Simulation summary

Task: estimate the DFT-r2SCAN result for Ru-site Al at the [11̄0] symmetric tilt Σ3 (111) grain boundary in CsCl-type RuAl (substituting for Ru 1.9 Å from the boundary plane, one antisite atom per 0.62 nm²) (remark: not checked against measurements; the antisite atom relaxes over 1 Å off that site).
Answer: segregation energy relative to a substitutional site in bulk RuAl (negative = favorable segregation) 0.01 eV